Simulation summary

| Crystal | Space group | Functional | Remark | ΔH_f [eV per atom] |
|---|---|---|---|---|
| CdZrZnSn | Pmmm | r2SCAN+D3(BJ)-ATM | - | -0.3 |
| Mg2Cd2ZnSe5 | Imm2 | DFT-LDA | - | -0.8 |
| chalcopyrite copper thiogallate | - | GGA-PBEsol | - | -0.6 |
| Cs1 F6 Hg1 Rb1 | P3m1 | DFT-LDA | doubtful: it includes the strain energy of another functional's geometry | -2.0 |
| Cd2 K2 Sn1 Te4 | C2/m | GGA-PBEsol | - | -0.6 |
| ordered Ga₀.₅Al₀.₅Sb | Pmm2 | PET-MAD-S 1.6 (machine-learned potential) | - | -0.2 |
| Al1 In3 N2 P2 | Amm2 | GGA-PBEsol | - | -0.1 |
| Bi1 K2 S4 Y1 | P2/m | r2SCAN meta-GGA | - | -1.6 |
| Al1 F6 K2 | P3̄m1 | BEEF-vdW | - | -3.0 |
| Ba1 Cu1 Sn3 | I4mm | DFT-LDA | doubtful: it includes the strain energy of another functional's geometry | -0.4 |
| Al1 Ga5 P4 Sb2 | Pmm2 | r2SCAN meta-GGA | - | -0.4 |
| Ag3 Ni3 Sn2 | P6̄m2 | SevenNet-l3i5 (machine-learned potential) | - | 0.0 |
| Pt1 Ta1 | P4/nmm | GGA-PBEsol | - | -0.6 |
| Ni1 Pt2 Ru5 | I4/mmm | GGA-PBEsol | - | 0.1 |
| Br1 Mg1 O6 Tl1 | P312 | MACE-MPA-0 (machine-learned potential) | - | -0.7 |
| Ba2 O4 Pb1 Sr1 | P4/mmm | SevenNet-l3i5 (machine-learned potential) | - | -2.1 |
| Hf4 Sc1 | I4/m | GGA-PBEsol | - | 0.1 |
| Bi1 N1 O1 Sr4 | I4mm | r2SCAN meta-GGA | - | -1.3 |
| Co1 In1 Pd1 Sc1 | F4̄3m | rSCAN | doubtful: it includes the strain energy of another functional's geometry | -0.6 |
| Mg1 O6 Sc2 Si1 | I4/m | GGA-PBEsol | - | -3.0 |
| B1 Cl1 Mg2 N2 | C2/c | SCAN+rVV10 | - | -1.5 |
| Ga5 Ir1 Zr3 | P6̄2m | r2SCAN meta-GGA | - | -0.7 |
| YRhCuZn | F-43m | PBEsol+SOC | doubtful: it includes the strain energy of another functional's geometry | -0.3 |
| ordered BaSe₀.₂₅Te₀.₇₅ | Cmmm | SevenNet-0 (machine-learned potential) | - | -1.9 |